Computed values

vdW-DF2 run on Cs2NiCl5 (I4mm, tetragonal) finished: net magnetic moment μ = 0.12 μB/atom
r2SCAN meta-GGA run on Ga2Al3P3Sb2 (Imm2), (100) surface, 8.1 Å film finished: surface energy per unit area = 0.71 J/m²
PET-OMat-S (machine-learned potential) run on Ni8CuAu2 (C2/m) finished: bulk modulus B0 = 182 GPa
r2SCAN meta-GGA run on YScO2 (R-3m, rhombohedral), vanadium dopant on a Sc site, 1 in 7 (remark: doubtful) finished: net spin magnetic moment per cell = 1.999 μB, largest atomic spin magnetic moment = 1.525 μB